GGA-PBEsol predicts that HfZrCN (Pm, monoclinic) has a calculated band gap of 0.00 eV.
r²SCAN gives a sheet of SnO2 a calculated band gap of 3.38 eV.
GGA-PBE gives ordered Ta₀.₅Nb₀.₅P (P3m1, trigonal) a volume per atom of 16.5 Å³/atom.
r²SCAN+D3(BJ) predicts that ordered WReS₀.₅Se₃.₅ (Pm, monoclinic) ([100] axis strained by +3.6%, remaining dimensions unchanged) has an average nearest-neighbor distance of 2.482 angstrom, a shortest S–neighbor distance in the first coordination shell of 2.371 angstrom and a maximum distance from S to its first-shell neighbors of 2.399 angstrom.